DFT results

- tetragonal Al4 Ga1 Ni1 (I4₁/amd): r2SCAN interband ε2 (0.5 eV) 42, interband ε2 (0.75 eV) 26, interband ε2 (1 eV) 9.1, interband ε2 (1.25 eV) 5.3, interband ε2 (1.5 eV) 6.5, interband ε2 (2 eV) 14
- monoclinic Au2 F8 Ni1 (P2₁/c): r2SCAN+U mean Bader charge (Ni) 1.55 e, mean Bader charge (Au) 1.58 e, mean Bader charge (F) -0.59 e
- orthorhombic Fe1 Mn3 (Amm2): r2SCAN resistivity times mean free path along worst axis 18.5 ×10⁻¹⁶ Ω m²
- tetragonal Ca3 Se4 Sr1 (P4/mmm): HSE06 theoretical least direct gap 2.98 eV, theoretical band gap with spin-orbit coupling 2.83 eV, theoretical least direct gap with spin-orbit coupling 2.83 eV
- CsMnBi (P4/nmm): r2SCAN+rVV10 mean electron mass 0.44 electron masses
- orthorhombic Al2 Ga3 Hf1 (Cmmm): r2SCAN quadrupole coupling size (Al) 3.74 MHz, highest NQR line (Al) 1.05 MHz
- triclinic C₁₄H₁₄IN₃ (P1̄): HSE06 theoretical band gap 2.44 eV
- tetragonal Al2 Sc1 Zr2 (P4/mbm): r2SCAN absorption of a small sphere in water (400 to 700 nm) 19 μm²/μm³, absorption of a small sphere in water (700 to 1350 nm) 7.0 μm²/μm³
- tetragonal In1 Sr3 (P4/mmm): r2SCAN volume 44.8 Å³ per atom
- hexagonal Al3 Ru1 Ti2 (P6₃/mmc): r2SCAN mean Bader charge (Ti) 1.18 e, mean Bader charge (Ru) -4.35 e, mean Bader charge (Al) 0.66 e
- monoclinic Cu1 Nb1 V1 (P2₁/m): r2SCAN (remark: metallic, and in good metals electrons carry most of the heat) bulk over shear modulus 2.77, longitudinal sound speed 5.50 km/s, transverse sound speed 2.72 km/s, mean sound speed 3.05 km/s, Debye temperature 373 K, minimum lattice thermal conductivity 1.0 W/(m K)
- cubic C1 V3 Zn3 (Fd3̄m): r2SCAN colour CIELAB (L*) 75, colour CIELAB (a*) 3, colour CIELAB (b*) -3, colour CIELAB (C*) 5